pair of bare Cu(111) and, as its reference, amorphous SiO₂ with 4.1 OH/nm², initial uptake of (cyclopentadienyl)tris(dimethylamido)hafnium after the inhibitor 1,2,4-triazole (100 Pa; a full layer wherever it stays), precursor partial pressure 10 Pa by transition-state theory on r2SCAN+rVV10 (no better than guessing on published processes) (remark: this method missed its lab check on sticking probabilities; first steps on ideal surfaces, not a film's selectivity; one patch of a glass that a learned potential made; the limits are for a further step that takes 1 s or no time; the slab has a lower form; this approach missed its lab check on selectivity; uptake on Cu(111) is rough) → lower limit of log10 of the uptake-rate ratio Cu(111)/SiO₂ at 150 °C -5.5, upper limit of the common logarithm of the uptake rate on Cu(111) divided by that on SiO₂, 150 °C 0.0